Computed values

According to r2SCAN meta-GGA, a dilute Mn solute in Sc4SeS2 (space group R-3m) (remark: it replaces S; with a chemical potential of -4.25 eV for the replaced atom) has a solution enthalpy referenced to the pure solute element of 0.79 eV.
According to r2SCAN with HSE06 band edges, Lu-site Ni in LuBiO3 (space group Pnma) has an unpaired-spin count for q = +1 of 0.00, an unpaired-spin count for q = 0 of 1, an unpaired-spin count for q = -1 of 2 and an unpaired-spin count for q = -3 of 0.00.